| compound | space group | method | density of states within about 0.2 eV of the Fermi energy [states/eV per atom] | mean magnitude of the group velocity on the Fermi surface [10⁵ m/s] |
|---|---|---|---|---|
| Nb | Fddd, #70 | DFT (PBEsol) | 1.088 | 5.769 |